Calculated properties

Calculations on BiSbSe₃(100) surface (Pnma, no. 62) (11.6 Å film) with DFT (r2SCAN) (remark: doubtful: the k-points may have missed a band edge, or a crossing of bands) yield an E_vac − E_CBM of 4.34 eV.

Calculations on Ir substituting for Pt (next to 1 Al, 3 P and 4 Ti) in Ti2Pt2AlP (R3m) (1 in 8) with DFT (PBEsol) yield an energy of substitution of 0.35 eV.